Calculated properties

[r²SCAN] the intrinsic stacking fault on (111) in a random zinc-blende Zn0.833Mg0.167Se alloy, without segregation: expansion normal to the fault = 0.015 Å
[rev-vdW-DF2] Co/Si-terminated CoSi(100) with adsorbed CHNCHC (remark: this method missed its lab check): formation energy (against CH4(g), NH3(g) and H2(g)) = 4.42 eV
[ωB97M-V//PBE0-D3(BJ)] gas-phase reaction CH3N(CH3)CHO → HN(CH3)2 + CO (remark: not checked against measurements): reaction enthalpy at 298 K = 68.2 kJ/mol
[r²SCAN] amorphous In-Ga-Zn-O (In:Ga:Zn = 1:3:2), Zn atom (bonded to 4 O at 1.97 to 2.04 Å), defect-free quenched configuration #7 (remark: such values missed their lab check; a learned potential made the glass): quadrupole coupling C_Q of ⁶⁷Zn = 39.7 MHz, field-gradient asymmetry η = 0.09
[ωB97M-V/SMD//B3LYP-D4] reaction in which H2O2 oxidizes the Si-Si bond of the silicon model cluster SiH2F-SiH3 in water, 3 additional explicit water molecules, 1 M etchant, stepwise oxidation (remark: this method missed its lab check): gas-phase electronic part of the Gibbs energy barrier at 25 °C = 32.8 kJ/mol, continuum solvation part of the Gibbs energy barrier at 25 °C = 11.5 kJ/mol, zero-point part of the Gibbs energy barrier at 25 °C = -1.6 kJ/mol, thermal enthalpy part of the Gibbs energy barrier at 25 °C = -2.2 kJ/mol, entropic (-TΔS) part of the Gibbs energy barrier at 25 °C = 52.0 kJ/mol
[LC-ωPBE-D3(BJ)/SMD//B3LYP-D4] aqueous cleavage of the Si-N bond of Si(OH)3-NHSiH3 (a cluster model of silicon nitride) by H2O2 (keeping its O-O bond), 1 M etchant, 3 more waters treated explicitly, associative channel, distinct from the lowest-lying path found (remark: this method missed its lab check; ωB97M-V's Si-N barriers are far below those from measured etch rates): Gibbs energy barrier at 25 °C (largest rise from the reactants or any minimum reached first) = 102.1 kJ/mol
[HSE06 on r²SCAN+rVV10 geometries] free-standing (010) slab of nonpolar orthorhombic (Pbcn) HfO2 with 2 cation layers, orientation given in the axes of a 4.9 × 5.7 × 5.2 Å cell, both faces clean (remark: this method missed its lab check; the k-mesh can miss a band edge): ionisation energy (from the bulk band edge, mean of both faces) = 8.61 eV
[ωB97M-V//ωB97X-D3(BJ)] gaseous GeOI, name: iodooxogermanium: I 5p share of the extra electron's orbital in the relaxed anion = 46 %, O 2p share of the extra electron's orbital in the relaxed anion = 30 %, Ge 4s share of the extra electron's orbital in the relaxed anion = 13 %, Ge 4p share of the extra electron's orbital in the relaxed anion = 8 %, root-mean-square radius of the extra electron's orbital in the relaxed anion = 2.3 Å